When an inhibitor layer of butylsilane (bound by SiH3(nBu) → SiC4H11* + ½ H2) on pristine (100) surface of TiN (lateral cell area: 1.78 nm²) is calculated with rev-vdW-DF2//r²SCAN+rVV10 (remark: r2SCAN+rVV10 missed its lab check on layers' densities and losses; its electronic state is in doubt; the full layer is unfavourable at 200 °C and 100 Pa), the reaction energy per molecule for raising the grafting density from 5 to 5.6 nm⁻² is -0.28 eV and the reaction energy per molecule for raising the grafting density from 5.6 to 6.2 nm⁻² is 3.45 eV.
When an ordered monolayer of the alkene C14H28 (Si-H* + R-CH=CH2 → Si-CH2CH2R*, R = dodecyl) on Si(111) with every atop Si site capped by one H atom is calculated with rev-vdW-DF2 (remark: not checked against measurements; a small difference, which magnifies errors), the differential reaction energy per molecule from 3.13 to 3.91 molecules/nm² (negative = favorable) is -2.6 eV and the differential reaction energy per molecule from 3.91 to 5.21 molecules/nm² (negative = favorable) is 0.3 eV.
We ran ωB97M-V//r²SCAN+rVV10 on an inhibitor layer of (dimethylamino)trimethylsilane (bound by SiMe3(NMe2) + H* → SiC3H9* + C2H7N) on amorphous Ta2O5 with 4.7 OH per 100 Å² of surface (lateral cell area: 1.27 nm²) (remark: r2SCAN+rVV10 missed its lab check on layers' densities and losses; one patch of a glass that a learned potential made; the slab has a lower form) and found that its reaction energy per molecule for raising the grafting density from 0 to 0.8 nm⁻² is -1.21 eV, its reaction energy per molecule for raising the grafting density from 0.8 to 1.6 nm⁻² is -1.19 eV, its reaction energy per molecule for raising the grafting density from 1.6 to 2.4 nm⁻² is -1.17 eV, its reaction energy per molecule for raising the grafting density from 2.4 to 3.1 nm⁻² is -1.18 eV, its reaction energy per molecule for raising the grafting density from 3.1 to 3.9 nm⁻² is -0.75 eV and its reaction energy per molecule for raising the grafting density from 3.9 to 4.7 nm⁻² is 1.61 eV.
We ran rev-vdW-DF2//r²SCAN+rVV10 on an inhibitor layer of butanal (bound by butanal + H* → C4H9O*) on β-Si3N4(0001) slab carrying 6.0 OH and 6.0 NH surface groups per nm² (lateral cell area: 1.50 nm²) (remark: r2SCAN+rVV10 missed its lab check on layers' densities and losses; the slab has a lower form; this layer may not form) and found that its reaction energy per molecule for raising the grafting density from 4 to 4.7 nm⁻² is -0.46 eV, its reaction energy per molecule for raising the grafting density from 4.7 to 5.3 nm⁻² is -0.56 eV, its reaction energy per molecule for raising the grafting density from 5.3 to 6 nm⁻² is -0.29 eV and its reaction energy per molecule for raising the grafting density from 6 to 6.7 nm⁻² is 4.35 eV.
We ran r²SCAN+rVV10 on an inhibitor layer of aniline (bound by aniline → C6H6N* + ½ H2) on bare Co(0001) (1.47 nm² cell) (remark: this method missed its lab check on layers' densities and losses) and found that its reaction energy per molecule for raising the grafting density from 0 to 0.7 nm⁻² is -1.77 eV, its reaction energy per molecule for raising the grafting density from 0.7 to 1.4 nm⁻² is -1.23 eV, its reaction energy per molecule for raising the grafting density from 1.4 to 2 nm⁻² is -0.99 eV and its reaction energy per molecule for raising the grafting density from 2 to 2.7 nm⁻² is -0.43 eV.
We ran optB88-vdW//r²SCAN+rVV10 on an inhibitor layer of 1-hexyne (bound by BuCCH → C6H9* + ½ H2) on Ru (0001), bare (lateral cell area: 1.57 nm²) (remark: r2SCAN+rVV10 missed its lab check on layers' densities and losses) and found that its reaction energy per molecule for raising the grafting density from 0 to 0.6 nm⁻² is -2.74 eV, its reaction energy per molecule for raising the grafting density from 0.6 to 1.3 nm⁻² is -2.73 eV, its reaction energy per molecule for raising the grafting density from 1.3 to 1.9 nm⁻² is -2.77 eV, its reaction energy per molecule for raising the grafting density from 1.9 to 2.5 nm⁻² is -2.71 eV, its reaction energy per molecule for raising the grafting density from 2.5 to 3.8 nm⁻² is -2.23 eV and its reaction energy per molecule for raising the grafting density from 3.8 to 4.4 nm⁻² is -2.54 eV.
When an ordered monolayer of the thiol C11H24OS (R-SH → RS* + ½ H2, R = 11-hydroxyundecyl) on bare (100)-oriented copper surface is calculated with rev-vdW-DF2 (remark: not checked against measurements; without the metal adatoms that real thiolates bind; a small difference, which magnifies errors), the differential reaction energy per molecule from 3.94 to 4.51 molecules/nm² (negative = favorable) is -2.2 eV and the differential reaction energy per molecule from 4.51 to 5.26 molecules/nm² (negative = favorable) is -2.4 eV.
When an ordered monolayer of the silanetriol C11H26O3Si (O-H* + R-Si(OH)3 → O-Si(OH)2R* + H2O, R = undecyl) on α-quartz SiO2(0001) with 9.7 geminal silanols per nm² is calculated with r²SCAN+rVV10 on rev-vdW-DF2 geometries (remark: not checked against measurements; the silanes aren't cross-linked; a small difference, which magnifies errors; at one density or more, includes a rearrangement of the surface), the differential reaction energy per molecule from 3.25 to 4.87 molecules/nm² (negative = favorable) is -1.6 eV.